Computed values

GGA-PBEsol gives Rb3CrF6 (I4/mmm) a lattice constant a of 6.404 Å, a lattice constant c of 9.324 Å, a density of 3.668 g/cm³ and a mean distance to the nearest neighbour of 2.144 Å.
rev-vdW-DF2 gives boron nitride (Fmm2) (+1.5% biaxial strain parallel to (010)) a lattice constant a of 2.552 Å, a lattice constant b of 6.604 Å, a lattice constant c of 4.413 Å, a density of 2.217 g/cm³, a mean distance to the nearest neighbour of 1.472 Å and a shortest distance from N to its first shell of neighbours of 1.472 Å. As measured, unstrained BN (phase not stated) has a density of 2.3 g/cm³ (pyrolytic).
GGA-PBE predicts that Ag₂CuSn (Pm) (uniaxial strain ∥ [010]: +1.6%) has a lattice constant a of 5.971 Å, a lattice constant b of 4.757 Å, a lattice constant c of 10.12 Å, a density of 9.192 g/cm³, a mean distance to the nearest neighbour of 2.831 Å and a shortest distance from Ag to its first shell of neighbours of 2.785 Å.
GGA-PBE predicts that Co₃GePtSi₃ (R3) has a lattice constant a of 6.462 Å, a lattice constant c of 8.094 Å, a density of 8.998 g/cm³, a mean distance to the nearest neighbour of 2.382 Å, a shortest distance from Co to its first shell of neighbours of 2.367 Å and a longest distance from Co to its first shell of neighbours of 2.868 Å.
GGA-PBEsol predicts that Ge₂O₈SiSn (Imm2) has a lattice constant a of 6.253 Å, a lattice constant b of 6.371 Å, a lattice constant c of 5.852 Å, a density of 5.984 g/cm³ and a mean distance to the nearest neighbour of 1.849 Å.
GGA-PBE predicts that ordered PbS₀.₂Te₀.₈ (I4/mmm) (under an applied pressure of 1.5 GPa) has a lattice constant a of 4.530 Å, a lattice constant c of 31.89 Å, a density of 8.011 g/cm³, a mean distance to the nearest neighbour of 3.124 Å, a shortest distance from S to its first shell of neighbours of 2.952 Å and a longest distance from S to its first shell of neighbours of 3.203 Å.
GGA-PBE gives Al₂O₆TiY (P3̄m1) a lattice constant a of 3.311 Å, a lattice constant c of 11.65 Å, a density of 4.306 g/cm³, a mean distance to the nearest neighbour of 1.935 Å, a shortest distance from Al to its first shell of neighbours of 1.857 Å and a longest distance from Al to its first shell of neighbours of 1.911 Å.
GGA-PBEsol predicts that Al₂Au₂Pr (P4/nmm) (-1.5% biaxial strain parallel to (110)) has a lattice constant a of 4.374 Å, a lattice constant c of 10.22 Å, a density of 10.00 g/cm³, a mean distance to the nearest neighbour of 2.662 Å, a shortest distance from Au to its first shell of neighbours of 2.458 Å and a longest distance from Au to its first shell of neighbours of 2.560 Å.
PBE+U predicts that Fe₂Na₄O₅Rb₂ (P4₂/mnm) has a lattice constant a of 6.589 Å and a lattice constant c of 10.48 Å.
GGA-PBEsol gives Al₅As₂C₆Ga₅ (P3m1) a lattice constant a of 3.488 Å, a lattice constant c of 24.16 Å, a density of 4.601 g/cm³, a mean distance to the nearest neighbour of 2.076 Å, a shortest distance from Ga to its first shell of neighbours of 1.986 Å and a longest distance from Ga to its first shell of neighbours of 2.401 Å.
r²SCAN predicts that AlAsIn₂Sb₂ (Imm2) (+3.6% biaxial strain parallel to (100)) has a lattice constant a of 4.328 Å, a lattice constant b of 13.82 Å, a lattice constant c of 6.480 Å, a density of 4.927 g/cm³, a mean distance to the nearest neighbour of 2.676 Å and a shortest distance from Al to its first shell of neighbours of 2.564 Å.
GGA-PBEsol gives SrCaF4 (R-3m) a lattice constant a of 3.966 Å, a lattice constant c of 19.35 Å, a density of 3.849 g/cm³ and a mean distance to the nearest neighbour of 2.378 Å.